Calculated properties

PtVO4 (space group I41md, No. 109) by r2SCAN+U => bulk modulus 262 GPa
Sc3VO6 (space group R-3, No. 148) by G0W0@HSE06 => spin-conserving E_g^dir (G0W0/HSE06) 3.54 eV, spin splitting of the conduction band edge (HSE06+G0W0) 0.98 eV, G₀W₀(HSE06) fundamental gap 3.51 eV, exchange splitting of the valence band maximum from G0W0 on top of HSE06 2.74 eV
Fe9O10 (space group P-1) by HSE06 hybrid DFT => total magnetic moment per atom 0.00 μB/atom
Hf3SnO8 (space group P2, No. 3) by r2SCAN meta-GGA => volume per atom 12.2 Å3/atom